Simulation summary

We ran r2SCAN meta-GGA on tetragonal Ti-Mo-Pt compound Ti5MoPt4 (P4/mmm) and found that its electrons per atom (filled shells, Ti 3d) is 2.8, its band centre from the Fermi level (filled shells, Ti 3d) is -2.34 eV, its electrons per atom (filled shells, Mo 4d) is 5.5, its band centre from the Fermi level (filled shells, Mo 4d) is -1.77 eV, its electrons per atom (filled shells, Pt 5d) is 8.9 and its band centre from the Fermi level (filled shells, Pt 5d) is -4.29 eV.
When triclinic rubidium copper oxide (Rb7Cu3O8) (P1) is calculated with r2SCAN meta-GGA, the electrons per atom (filled shells, Rb 4p) is 5.9, the band centre from the valence band top (filled shells, Rb 4p) is -10.48 eV, the electrons per atom (filled shells, Cu 3d) is 9.0, the band centre from the valence band top (filled shells, Cu 3d) is -3.02 eV, the electrons per atom (filled shells, O 2p) is 5.2 and the band centre from the valence band top (filled shells, O 2p) is -1.82 eV.